Simulation summary

## magnesium monoxide, sodium dopant on a magnesium site neighboring a sodium dopant on a magnesium site (Na_{Mg}–Na_{Mg}), charge -1, spin 1/2, about C2v symmetry, nucleus: Mg with 6 O at 2.09 to 2.11 Å, 3.43 Å from the atom with the most spin, mean of 2 alike
r2SCAN on HSE06 geometries results
remark: HSE06, which gave the structure, may spread the hole too far
magnesium-25 quadrupole coupling constant eQV_zz/h: 0.67 MHz
net unpaired spin inside the atomic Voronoi polyhedron: -0.002 electrons